Calculated properties

When an O atom (neighbours Ga at 1.90 Å (which has 5 O), Ga at 1.91 Å (3 O), Zn at 1.95 Å (4 O); 2.38 Å from the defect) at an O vacancy holding one H (charge -1; as H on metal; the missing O was bonded to 2 Ga and 1 Zn; nearest metals Ga at 1.4 Å, Zn at 1.5 Å, Ga at 2.1 Å, Zn at 3.1 Å and Ga at 3.3 Å) in a-GaZnO (Ga:Zn = 2:1) is calculated with LAK ΔSCF on r²SCAN geometries (remark: not checked against measurements; a learned potential made the glass; metals trap two of the electrons, and in HSE06 such forms are almost never as stable as charge +1; without the cell's charged background, about 0.2 eV higher per unit of positive charge), the ΔBE(O 1s) relative to the O mean in the defect-free film is -0.85 eV.

We ran r²SCAN with HSE06 band edges on P on Ge's site in zinc-blende GeSi (F-43m) (in the growth that favours it most, with chemical potentials relative to the elements of -0.36 eV for P and 0 eV for Ge) (remark: not checked against measurements) and found that its charge-state +1 formation energy (EF at the VB maximum) is 0.03 eV and its formation energy (EF = Eg/2) is 0.57 eV.

We ran r²SCAN-D4//ωB97X-D3(BJ) on the gas-phase dissociative electron attachment e⁻ + Zn(OH)(Me-amd) → Zn(OH)⁻ + Me-amd (Me-amd: N,N'-dimethylacetamidinato) (remark: not checked against measurements) and found that its thermochemical onset at 0 K is 1.96 eV.

When Re₂N (P6₃/mmc) (r2SCAN structure) is calculated with LAK + Boltzmann transport with a constant mean free path (remark: the same calculation in r2SCAN missed its lab check), the effective carrier density derived from the magnitude of the averaged Hall coefficient at 295 K is 3.17 ×10²² cm⁻³ and the Hall mobility at 295 K normalized to a 1 nm mean free path is 1.75 cm²/Vs.

We ran ωB97M-V/SMD//B3LYP-D4 with 12 explicit outer waters on [MoF₃(H₂O)₃](aq) (octahedral, quartet) and found that its total IAO charge of the explicit outer hydration shell is 0.22 e.

When a two-atom system of uncharged H and I in free space (lowest electronic state found, positive if the I end is positive) is calculated with scalar-relativistic r²SCAN, the dipole moment at R = 0.25 Å is -0.06 D, the dipole moment at R = 0.3 Å is -0.07 D, the dipole moment at R = 0.35 Å is -0.09 D, the dipole moment at R = 0.4 Å is -0.14 D, the dipole moment at R = 0.45 Å is -0.22 D and the dipole moment at R = 0.5 Å is -0.33 D.

When W in solid solution in NiAl (Pm3̄m) (rich limits set by the pure elements or spontaneous vacancies, ignoring other compounds) is calculated with optB86b-vdW on r²SCAN geometries (remark: the same calculation in r2SCAN missed its lab check; this route is in doubt), the activation energy for Ni-vacancy-mediated diffusion at equilibrium under Ni-rich conditions, referenced to the most stable site is 5.14 eV and the Q (V_Ni mechanism, equilibrium, Al-rich, from the most stable site) is 2.51 eV.

When CaF2-type CoSi₂ (r2SCAN structure) is calculated with PBEsol, the areal ballistic conductance for transport normal to the (001) plane is 0.803 ×10¹⁵ S/m², the areal ballistic conductance for transport normal to the (110) plane is 0.805 ×10¹⁵ S/m² and the areal ballistic conductance for transport normal to the (111) plane is 0.834 ×10¹⁵ S/m².